SiGe (C2/m) / LDA / calculated minimum direct band gap 0.700 eV
permanganate of potash, (001)-cut slab, slab thickness of about 11 Å / HSE06 / calculated minimum direct band gap 3.234 eV